Calculations on the (11-20) surface of sodium niobate (NaNbO3) (space group No. 161) (11.0 Å thin film) with SevenNet-0 (machine-learned potential) yield a surface energy of 0.75 J/m2.
With GGA-PBEsol, we obtain for the (110) surface of NbCo2Al (space group No. 123) (5.9 Å thin film) (remark: doubtful: it includes the strain energy of another functional's geometry) a surface energy of 2.66 J/m2.
With GGA-PBE, we obtain for the (010) surface of HfTa2Nb2C5 (space group Cm) (8.9 Å film) (remark: doubtful: it includes the strain energy of another functional's geometry) a surface energy of 1.58 J/m2.
Calculations on the (10-10) surface of CoCu (space group No. 194) (8.5 Å thin film) with RPBE (remark: doubtful: it includes the strain energy of another functional's geometry) yield a surface energy of 1.91 J/m2.